Q: What does LAK on r2SCAN geometries give for an O atom (bonded to 3 In and 1 Zn; 3.38 Å from the defect) at an O vacancy (charge +2; the missing O was bonded to 4 In and 1 Zn; nearest metals In at 2.3 Å, In at 2.3 Å, Zn at 2.4 Å, In at 2.4 Å and In at 2.5 Å) in amorphous In-Zn oxide (In:Zn = 2:1) (remark: such values missed their lab check; a learned potential made the glass)?
A: The C_Q(¹⁷O) is 2.36 MHz.